Computed values

When NaMg(SO4)F (C2/c) is calculated with hybrid DFT (HSE06), the clamped-ion dielectric permittivity ε(∞) is 2.24, the index of refraction (n) is 1.50, the double refraction is 0.016, the sub-bandgap reflectance is 0.040 and the electronic polarizability is 6.39 Å³ per formula unit.
When Sc₅GeS₅ (C2/m) is calculated with DFT (r2SCAN), the formation energy from the elements is -1.98 eV per atom.
When Mn2GeO4 (Pnma) is calculated with r2SCAN+U, the per-axis rms displacement of Mn atoms from equilibrium at 298 K is 0.086 angstrom, the per-axis rms displacement of Ge atoms from equilibrium at 298 K is 0.071 angstrom and the per-axis rms displacement of O atoms from equilibrium at 298 K is 0.087 angstrom.
We ran r2SCAN + SOC on free holes in Sn₂Sr₃Ba (Pmc2₁) (remark: The undoped crystal's own electrons and holes change the coefficient by 10 μV/K or more up to 10¹⁹ per cm³ at 600 K and up to 10²⁰ at 900 K, and the second set's often at heavier doping and lower temperature too. Those values, of which some even have their sign reversed, hang on the gap, and on giving electrons and holes the same relaxation time. r2SCAN usually makes a gap too narrow. HSE06 gives these bands a gap of 0.55 eV) and found that its Seebeck coefficient (1e+18 cm⁻³ doping, 600 K) is 133 uV/K, its Seebeck coefficient (1e+19 cm⁻³ doping, 600 K) is 390 uV/K, its Seebeck coefficient (1e+20 cm⁻³ doping, 600 K) is 214 uV/K and its Seebeck coefficient (1e+21 cm⁻³ doping, 600 K) is 69 uV/K.
When AlScCaSiO₆ (C2) is calculated with DFT (r2SCAN), the maximum Pockels coefficient r_max is 0.74 pm/V, the maximum electro-optic figure of merit n³r is 4.21 pm/V and the highest n³r normalized by the relative permittivity in the field direction is 0.45 pm/V.
When free holes in TlSe-type thallium monosulfide is calculated with r2SCAN + SOC (remark: The undoped crystal's own electrons and holes change the coefficient by 10 μV/K or more up to 10¹⁸ per cm³ at 600 K and up to 10¹⁹ at 900 K, and the second set's often at heavier doping and lower temperature too. Those values, of which some even have their sign reversed, hang on the gap, and on giving electrons and holes the same relaxation time. r2SCAN usually makes a gap too narrow. HSE06 gives these bands a gap of 1.04 eV), the Seebeck coefficient (1e+18 cm⁻³ doping, 600 K) is 471 uV/K, the Seebeck coefficient (1e+19 cm⁻³ doping, 600 K) is 313 uV/K and the Seebeck coefficient (1e+20 cm⁻³ doping, 600 K) is 135 uV/K.
When GaCu₂TbSr₂O₇ (Ima2) is calculated with DFT (r2SCAN) (remark: 4f levels left out), the spontaneous polarization is 22.9 μC/cm2, the upper bound on the polarization switching barrier is 42.9 meV atom⁻¹, the upper limit on the depth of the polar energy well is 42.9 meV atom⁻¹, the upper limit on the intrinsic ferroelectric switching field E_sw is 36.3 MV/cm and the energy difference ΔE (non-polar reference minus polar structure) is 42.9 meV atom⁻¹.
When C2H6KN4O4P (Fdd2) is calculated with r2SCAN+rVV10 and r2SCAN (remark: signs depend on the cell's orientation), the piezoelectric tensor component e15 is -0.10 C/m², the piezoelectric tensor component e24 is -0.06 C/m², the piezoelectric tensor component e31 is 0.00 C/m², the piezoelectric tensor component e32 is -0.04 C/m² and the piezoelectric tensor component e33 is -0.10 C/m².
When InBi₂S₄Cl (C2/m) is calculated with r2SCAN+rVV10, the centroid of the Bi-projected phonon DOS is 72 cm^-1, the centroid of the In-projected phonon DOS is 116 cm^-1, the centroid of the S-projected phonon DOS is 234 cm^-1 and the centroid of the Cl-projected phonon DOS is 126 cm^-1.
We ran r2SCAN + SOC on Hg₄SeS₃ (Pmn2₁) (remark: The undoped crystal's own electrons and holes change the coefficient by 10 μV/K or more up to 10¹⁹ per cm³ at 300 K, up to 10²⁰ at 600 K and up to 10²⁰ at 900 K, and the second set's often at heavier doping and lower temperature too. Those values, of which some even have their sign reversed, hang on the overlap, and on giving electrons and holes the same relaxation time. r2SCAN can close a real gap) and found that its intrinsic a-axis conductivity per unit relaxation time (σ_a/τ) at T = 300 K is 0.94 ×10¹⁸ per Ω m s, its intrinsic a-axis conductivity per unit relaxation time (σ_a/τ) at T = 600 K is 2.1 ×10¹⁸ per Ω m s, its intrinsic a-axis conductivity per unit relaxation time (σ_a/τ) at T = 900 K is 3.5 ×10¹⁸ per Ω m s, its σ_bb/τ at zero doping and T = 300 K is 0.89 ×10¹⁸ per Ω m s, its σ_bb/τ at zero doping and T = 600 K is 2.0 ×10¹⁸ per Ω m s and its σ_bb/τ at zero doping and T = 900 K is 3.5 ×10¹⁸ per Ω m s.
We ran DFT (r2SCAN) on Ag2In2SiS6 (Cc) (remark: signs depend on the cell's orientation) and found that its piezoelectric tensor component e11 is 0.10 C/m², its piezoelectric tensor component e12 is -0.05 C/m², its piezoelectric tensor component e13 is -0.13 C/m², its piezoelectric tensor component e15 is 0.01 C/m², its piezoelectric tensor component e24 is 0.12 C/m² and its piezoelectric tensor component e26 is -0.12 C/m².
We ran DFT (r2SCAN) on SnBaSi₂O₆ (Cmcm) and found that its per-axis rms displacement of Ba atoms from equilibrium at 0 K is 0.037 angstrom, its per-axis rms displacement of Sn atoms from equilibrium at 0 K is 0.036 angstrom, its per-axis rms displacement of Si atoms from equilibrium at 0 K is 0.041 angstrom and its per-axis rms displacement of O atoms from equilibrium at 0 K is 0.060 angstrom.
We ran r2SCAN+rVV10 on rock-salt strontium sulfide (Fm3̄m) (calculated at 600 K) and found that its median mean free path of heat carriers is 27 nm, its median group velocity v_g of the heat carriers is 2.7 km/s and its median phonon scattering time for heat-carrying modes is 9.9 ps.
We ran r2SCAN+U and HSE06 on ZrCrCa₂O₆ (P2₁/c) and found that its ε(0) is 37.2.
We ran r2SCAN+U+rVV10 and HSE06 on CoCs₃Cl₅ (I4/mcm) and found that its clamped-ion dielectric permittivity ε(∞) is 2.62, its ionic dielectric constant is 2.93, its index of refraction (n) is 1.62, its double refraction is 0.005, its sub-bandgap reflectance is 0.056 and its electronic polarizability is 25.0 Å³ per formula unit.
When electrons as charge carriers in PtCaGe₂ (Immm) is calculated with HSE06 + SOC, the Seebeck coefficient (1e+18 cm⁻³ doping, 300 K) is -3 uV/K, the Seebeck coefficient (1e+19 cm⁻³ doping, 300 K) is -3 uV/K, the Seebeck coefficient (1e+20 cm⁻³ doping, 300 K) is -3 uV/K and the Seebeck coefficient (1e+21 cm⁻³ doping, 300 K) is -1 uV/K.